Lu₇Na₂CsO₁₂ (C2/m, no. 12); r2SCAN; G-modulus 25 GPa; Young's modulus (Y) 66 GPa
MnCr₂C₂ (Pnma, no. 62); r2SCAN; G-modulus 150 GPa; Young's modulus (Y) 368 GPa
Pt₂NiV (I4/mmm, no. 139); r2SCAN; G-modulus 117 GPa; Young's modulus (Y) 301 GPa
Cu₃Mg₂Si (P4₁32, no. 213); r2SCAN; G-modulus 69 GPa; Young's modulus (Y) 172 GPa
HfNbC2 (P4/nmm); PBEsol; G-modulus 207 GPa; Young's modulus (Y) 498 GPa
Ti₂HfAgS₆ (P-31m, no. 162); r2SCAN; G-modulus 25 GPa; Young's modulus (Y) 64 GPa
AlBe₁₅Zn₈Mg₇CuTe₃₂ (P-42m, no. 111); r2SCAN; G-modulus 27 GPa; Young's modulus (Y) 68 GPa
NaLa2CoO6 (P21/c); r2SCAN; G-modulus 47 GPa; Young's modulus (Y) 124 GPa
Ta₂CN (P6₃/mmc, no. 194); r2SCAN; G-modulus 183 GPa; Young's modulus (Y) 463 GPa
MoMgSrBaO₆ (F-43m, no. 216); r2SCAN; G-modulus 86 GPa; Young's modulus (Y) 213 GPa
YZrGe2 (P21/m); r2SCAN; G-modulus 61 GPa; Young's modulus (Y) 153 GPa
CrTa₄Si₃ (I4/mcm, no. 140); r2SCAN; G-modulus 119 GPa; Young's modulus (Y) 299 GPa